Calculated properties

We ran TM on Ce$_2$O$_2$S in P$\bar{3}$m1 and found that its density of states within about 0.2 eV of the Fermi level is 1.563 states/eV per atom, its spin polarisation near the Fermi level is 93.14 % and its largest spin moment on one atom is 0.868 μB.